Simulation summary

amorphous In-Ga-Zn oxide (In:Ga:Zn = 1:3:6), O atom (bonded to 1 In, 1 Ga and 1 Zn; 3.46 Å from the defect) at an O vacancy holding two H (charge 0; as two H on metals; the missing O was bonded to 1 In, 1 Ga and 1 Zn; nearest metals Ga at 2.2 Å, Zn at 2.2 Å, In at 2.3 Å, Zn at 3.3 Å and Zn at 3.5 Å)
functional: r2SCAN meta-GGA
remark: such values missed their lab check; a learned potential made the glass
¹⁷O QCC (C_Q): 5.35 MHz
electric field gradient asymmetry parameter: 0.42

gas-phase dissociative ionization e⁻ + Mo(acac) → Mo⁺ + acac + 2 e⁻, acac: acetylacetonato
functional: ωB97M-V//ωB97X-D3(BJ)
remark: not checked against measurements; a ground state's spin is unsure
thermodynamic threshold energy at 0 K: 10.05 eV

bare Al(111), Cl atom (bonded to Al of the surface) of the adsorbed product of the step MoCl4* → MoCl3* + Cl* (earlier: MoCl5 dissociates at its bond to Cl), coverage 0.91 per nm²
functional: RPBE ΔSCF on r²SCAN+rVV10 geometries
remark: not checked against measurements; the product may have lower forms
Cl 2p3/2 binding energy shift relative to Cl bonded to H in gas-phase HCl (work function of the adsorbate-free surface added): -4.91 eV

pair of neutral Sn and Hg atoms in vacuum, lowest state found, impact parameter b = 0, vs. Ecm
functional: scalar-relativistic MP2
remark: not checked against measurements
r_min at 1 eV: 2.200 Å
r_min at 3 eV: 2.039 Å
r_min at 10 eV: 1.803 Å
r_min at 30 eV: 1.559 Å
r_min at 100 eV: 1.284 Å
r_min at 300 eV: 1.028 Å